{"formula": "In3Ga5Se4S4", "sg": "P3m1", "case": "Te substituting for Se (site 2 of 4), 1 in 12", "xc": "M06-2X", "computed width of the largest electronic gap close to EF [eV]": 4.086, "computed energy of the lowest unoccupied state relative to the highest occupied state [eV]": 4.086}
{"formula": "MgTiNb2O8", "sg": "C2, no. 5", "case": "v_O (q = 0) defect (site 4 of 4), 24-atom supercell", "xc": "hybrid DFT (HSE06)", "computed width of the largest electronic gap close to EF [eV]": 2.898, "computed energy of the lowest unoccupied state relative to the highest occupied state [eV]": 0.899}
{"formula": "B5N3P2", "sg": "Imm2, no. 44", "xc": "DFT (r2SCAN)", "computed width of the largest electronic gap close to EF [eV]": 0.363, "computed energy of the lowest unoccupied state relative to the highest occupied state [eV]": 0.363}
{"formula": "NbAsO5", "sg": "P4/n, no. 85", "case": "Sn_Nb defect, 1 out of 4", "xc": "SCAN0", "remark": "doubtful", "computed width of the largest electronic gap close to EF [eV]": 3.292}